Computed values

r²SCAN run on Ta3BeB3 (Imm2) finished: magnetic moment per atom = 0.00 Bohr magnetons per atom
r²SCAN run on Ti6PdGe (Pm-3) (remark: the magnetic order is undecided) finished: magnetic moment per atom = 0.07 Bohr magnetons per atom